Ag5F8La (I-4m2), mobile electrons | HSE06+SOC | thermopower at 300 K for a doping level of 1e+18 cm⁻³ -416 uV/K | thermopower at 300 K for a doping level of 1e+19 cm⁻³ -224 uV/K | thermopower at 300 K for a doping level of 1e+20 cm⁻³ -74 uV/K
β-Li3O4P (Pmn21) | r2SCAN (remark: signs depend on the cell's orientation) | r33^ion 0.82 pm/V | r13^ion -0.44 pm/V | r23^ion -0.42 pm/V | r51^ion -0.32 pm/V | r42^ion -0.31 pm/V
S3SeW2 (Pm) | r2SCAN+rVV10 | relative change in cell parameter a (%) for a relative volume change of 1% 0.09 | relative change in lattice constant b (%) for a volume expansion of 1% 0.09 | per cent change in c-axis length for a unit-cell volume change of 1 per cent 0.65
ClDyO3Ti (C2/m), mobile electrons | r2SCAN+SOC (remark: The electrons are so heavy that they may hop rather than move in bands, which the calculation assumes) | thermopower at 900 K for a doping level of 1e+18 cm⁻³ -798 uV/K | thermopower at 900 K for a doping level of 1e+19 cm⁻³ -600 uV/K | thermopower at 900 K for a doping level of 1e+20 cm⁻³ -401 uV/K | thermopower at 900 K for a doping level of 1e+21 cm⁻³ -199 uV/K
S2SrTe (C2/c), holes in the valence band | HSE06+SOC | thermopower at 900 K for a doping level of 1e+18 cm⁻³ 778 uV/K | thermopower at 900 K for a doping level of 1e+19 cm⁻³ 593 uV/K | thermopower at 900 K for a doping level of 1e+20 cm⁻³ 394 uV/K | thermopower at 900 K for a doping level of 1e+21 cm⁻³ 194 uV/K
Cl4CuRb2 (Cmce) | r2SCAN+rVV10 and HSE06 | wavenumber of the highest-lying longitudinal polar phonon 315 cm-1
Fe3Si2O8 (P21/c), at 600 K | r2SCAN+U | κ_lat (a axis) 3.6 W m-1 K-1 | lattice contribution to the b-axis thermal conductivity 4.0 W m-1 K-1 | lattice thermal conductivity κl in the c direction 3.5 W m-1 K-1
Cu2GeS2Te2Zn (C2), mobile electrons | r2SCAN+SOC (remark: The undoped crystal's own electrons and holes change the coefficient by 10 μV/K or more up to 10¹⁸ per cm³ at 600 K and up to 10¹⁹ at 900 K, and the second set's often at heavier doping and lower temperature too. Those values hang on the gap, and on giving electrons and holes the same relaxation time. r2SCAN usually makes a gap too narrow. HSE06 gives these bands a gap of 0.93 eV) | thermopower at 600 K for a doping level of 1e+18 cm⁻³ -264 uV/K | thermopower at 600 K for a doping level of 1e+19 cm⁻³ -290 uV/K | thermopower at 600 K for a doping level of 1e+20 cm⁻³ -137 uV/K | thermopower at 600 K for a doping level of 1e+21 cm⁻³ -50 uV/K
Sr2PtO3 (Immm), electrons | HSE06+SOC | thermopower at 300 K for a doping level of 1e+18 cm⁻³ -622 uV/K | thermopower at 300 K for a doping level of 1e+19 cm⁻³ -423 uV/K | thermopower at 300 K for a doping level of 1e+20 cm⁻³ -225 uV/K | thermopower at 300 K for a doping level of 1e+21 cm⁻³ -49 uV/K
Al2O3 (C2/m), electrons | HSE06+SOC | thermopower at 900 K for a doping level of 1e+18 cm⁻³ -526 uV/K | thermopower at 900 K for a doping level of 1e+19 cm⁻³ -330 uV/K | thermopower at 900 K for a doping level of 1e+20 cm⁻³ -149 uV/K
F5OSn2 (C2/m) | r2SCAN | relative change in cell parameter a (%) for a relative volume change of 1% 0.35 | relative change in lattice constant b (%) for a volume expansion of 1% 0.18 | per cent change in c-axis length for a unit-cell volume change of 1 per cent 0.54
Pt2SnY (P63/mmc) | r2SCAN | average vibrational frequency of the yttrium atoms 145 cm-1 | average vibrational frequency of the platinum atoms 93 cm-1 | average vibrational frequency of the tin atoms 136 cm-1
InAsO4·H2O (P-1) | r2SCAN | frequency of the most intense IR-active phonon 3385 cm-1 | integrated intensity of the strongest infrared absorption band 2088 km/mol | combined IR intensity of all vibrational modes 7446 km/mol | wavenumber of the highest-lying longitudinal polar phonon 3435 cm-1
BaLa2O7W (P21/c), at 600 K | r2SCAN | lattice thermal conductivity 1.5 W m-1 K-1 | isotope-pure lattice thermal conductivity (LTC) 1.5 W m-1 K-1 | lattice thermal conductivity at a grain size of 100 nm 1.3 W m-1 K-1 | lattice thermal diffusivity (D_lat) 0.55 mm²/s | ρc_v 2.66 MJ/(m³ K) | heat-capacity-weighted mean anharmonic linewidth relative to frequency (%) 6.1
CuLuO3 (Pnma) | r2SCAN | formation enthalpy -2.24 eV per atom
AgAsIn2Se2 (I-4m2) | r2SCAN+rVV10 | rms thermal displacement of Ag atoms parallel to c at 298 K 0.218 Å | rms thermal displacement of Ag atoms normal to the c axis at 298 K 0.212 Å | rms thermal displacement of In atoms parallel to c at 298 K 0.129 Å | rms thermal displacement of In atoms normal to the c axis at 298 K 0.120 Å | rms thermal displacement of As atoms parallel to c at 298 K 0.119 Å | rms thermal displacement of As atoms normal to the c axis at 298 K 0.111 Å